With SG4, we obtain for RbAlS₂ (Ama2, no. 40) an effective mass of electrons of 0.37 m_0.
Calculations on ScHBrI (P6₃mc, no. 186) with rVV10 yield an effective mass of electrons of 1.34 m_0.
With LDA, we obtain for SrCaCdI₆ (P312, no. 149) an effective mass of electrons of 0.35 m_0.
With mTASK, we obtain for NaBeP (P-6m2) (remark: doubtful) an effective mass of electrons of 0.74 m_0.
Calculations on LiZnPO4 (I-4) with EV93 yield an effective mass of electrons of 0.57 m_0.
Calculations on MgSrZn₂O₄ (I-42m, no. 121) with PBEsol yield an effective mass of electrons of 0.25 m_0.
With SG4, we obtain for FrScTe₂ (P6₃/mmc, no. 194) an effective mass of electrons of 0.50 m_0.
With SCAN+rVV10, we obtain for PtTeCl₂ (P2₁/m, no. 11) an effective mass of electrons of 0.42 m_0.
With PBEsol, we obtain for CsTlCu₂Cl₄ (I222, no. 23) (remark: doubtful) an effective mass of electrons of 1.16 m_0.
With r2SCAN, we obtain for LiHg₂TlSeS₃ (Cm, no. 8) an effective mass of electrons of 0.11 m_0.
With PBEsol, we obtain for BaSr₂H₃O₃Br₃ (R3, no. 146) an effective mass of electrons of 0.33 m_0.
With r2SCAN, we obtain for MgAgGaSe₃ (Cm, no. 8) an effective mass of electrons of 0.14 m_0.
With r2SCAN, we obtain for Ca₂CuO₂I (R-3m, no. 166) an effective mass of electrons of 1.00 m_0.
Calculations on Ba₂ZnO₂ClBr (I4mm, no. 107) with vdW-DF-C09 yield an effective mass of electrons of 0.36 m_0.
Calculations on LaCuO₂ (Pmma, no. 51) with HSE06 yield an effective mass of electrons of 0.58 m_0.
Calculations on PbMgSnSe₃ (Imm2, no. 44) with HISS yield an effective mass of electrons of 0.21 m_0.
With r2SCAN, we obtain for Zn₂Mg₂SeTe₃ (R3m, no. 160) an effective mass of electrons of 0.15 m_0.
With mTASK, we obtain for SrMgSF₂ (P4mm, no. 99) an effective mass of electrons of 0.51 m_0.
Calculations on ZnReO₃ (R-3, no. 148) with r2SCAN yield an effective mass of electrons of 1.31 m_0.
Calculations on Sr₂Y₃ScO₈ (Pmn2₁, no. 31) with PBEsol yield an effective mass of electrons of 0.80 m_0.
Calculations on CaTlSeBr (R3m) with rVV10 yield an effective mass of electrons of 1.19 m_0.
With HSE12s, we obtain for In₂Ga₃P₄As (R3m, no. 160) an effective mass of electrons of 0.13 m_0.
Calculations on MgCdZn₂S₄ (Amm2, no. 38) with LDA yield an effective mass of electrons of 0.18 m_0.
With PBEsol, we obtain for BaSr₂NiO₄ (C2/c, no. 15) an effective mass of electrons of 2.04 m_0.